Computed values

At the SevenNet-0 (machine-learned potential) level, Sn3Ge2Pb in I-4m2 (remark: without LO-TO splitting) shows a maximum zone-center phonon frequency (no LO-TO splitting) of 183 cm⁻¹.
According to GGA-PBEsol, ZnCuMg6 in I4/mmm (remark: without LO-TO splitting) has a maximum zone-center phonon frequency (no LO-TO splitting) of 258 cm⁻¹.